Computed values

Within harmonic transition-state theory on RPBE//rev-vdW-DF2, *Al(N(CH3)2)2Cl → *Al(N(CH3)2)2 + *Cl on NiAl(110) (Al/Ni termination) (remark: the saddle has no imaginary mode on a rigid slab) is found to have a log10 of the forward rate constant in s⁻¹ (200 °C) of 6.0, a log10 of the forward rate constant in s⁻¹ (300 °C) of 7.5, a log10 of the forward rate constant in s⁻¹ (400 °C) of 8.5, a log10 of the backward rate constant in s⁻¹ (300 °C, per site at unit coverages) of 13.1 and a log10 of the reaction probability per collision from the gas (300 °C) of -3.9.
Within harmonic transition-state theory on RPBE//rev-vdW-DF2, the reaction Ti(N(CH3)2)2(HCl)(NH2)Cl* → Ti(N(CH3)2)2(NH2)Cl* + HCl* on N/Ti-terminated TiN(100) (remark: freeing the products takes more than this barrier; only an estimate, as no saddle converged; a reactant or product has no intact minimum) is found to have a log10 of the forward rate constant in s⁻¹ (200 °C) of 13.0, a log10 of the forward rate constant in s⁻¹ (300 °C) of 13.1 and a log10 of the forward rate constant in s⁻¹ (400 °C) of 13.1.
HCOO* → HCO* + O* on Ni(111) was studied in harmonic transition-state theory on RPBE//rev-vdW-DF2, where its log10 of the forward rate constant in s⁻¹ (200 °C) equals -1.3, its log10 of the forward rate constant in s⁻¹ (300 °C) equals 1.1, its log10 of the forward rate constant in s⁻¹ (400 °C) equals 2.7 and its log10 of the backward rate constant in s⁻¹ (300 °C, per site at unit coverages) equals 5.9.
Within harmonic transition-state theory on r2SCAN+rVV10//rev-vdW-DF2, CH2C(CH2)O* → CH2C(CH)O* + H* on Cu(111) (remark: the same calculation in rev-vdW-DF2 missed its lab check on barriers) is found to have a log10 of the forward rate constant in s⁻¹ (200 °C) of -2.6, a log10 of the forward rate constant in s⁻¹ (300 °C) of 0.1, a log10 of the forward rate constant in s⁻¹ (400 °C) of 2.0 and a log10 of the backward rate constant in s⁻¹ (300 °C, per site at unit coverages) of 7.5.
the fragmentation of adsorbed SiCl2N(CH3)2 into N(CH3)2 and SiCl2 adspecies on Si-terminated CoSi2(111) was studied in harmonic transition-state theory on rev-vdW-DF2 (remark: this method missed its lab check on barriers), where its log10 of the forward rate constant in s⁻¹ (200 °C) equals 5.3, its log10 of the forward rate constant in s⁻¹ (300 °C) equals 6.7, its log10 of the forward rate constant in s⁻¹ (400 °C) equals 7.7 and its log10 of the backward rate constant in s⁻¹ (300 °C, per site at unit coverages) equals 9.5.
Within harmonic transition-state theory on r2SCAN+rVV10//rev-vdW-DF2, the surface reaction NH3_ads + F_ads → NH2_ads + HF_ads on Al-terminated Al3Ta(110) (remark: the same calculation in rev-vdW-DF2 missed its lab check on barriers; a lower minimum lies just before the saddle) is found to have a log10 of the forward rate constant in s⁻¹ (200 °C, per site at unit coverages) of -3.2, a log10 of the forward rate constant in s⁻¹ (300 °C, per site at unit coverages) of -0.5 and a log10 of the forward rate constant in s⁻¹ (400 °C, per site at unit coverages) of 1.4.
Within harmonic transition-state theory on rev-vdW-DF2, the reaction cyclo[C(CHC)CCCHCH]* → cyclo[CCCCHCH]* + CHC* on Al-terminated RuAl(100) (remark: this method missed its lab check on barriers) is found to have a log10 of the forward rate constant in s⁻¹ (200 °C) of -5.1, a log10 of the forward rate constant in s⁻¹ (300 °C) of -2.0, a log10 of the forward rate constant in s⁻¹ (400 °C) of 0.3 and a log10 of the backward rate constant in s⁻¹ (300 °C, per site at unit coverages) of 7.2.
the reaction Mo(N(CH3)2)3(NH2)* → Mo(N(CH3)2)2(NH2)* + N(CH3)2* on Mo/N-terminated β-Mo2N(001) was studied in harmonic transition-state theory on r2SCAN+rVV10//rev-vdW-DF2 (remark: the same calculation in rev-vdW-DF2 missed its lab check on barriers; the barrier may be too low, as DFT didn't follow the whole path), where its log10 of the forward rate constant in s⁻¹ (200 °C) equals 6.3, its log10 of the forward rate constant in s⁻¹ (300 °C) equals 7.2, its log10 of the forward rate constant in s⁻¹ (400 °C) equals 7.9 and its log10 of the backward rate constant in s⁻¹ (300 °C, per site at unit coverages) equals 4.8.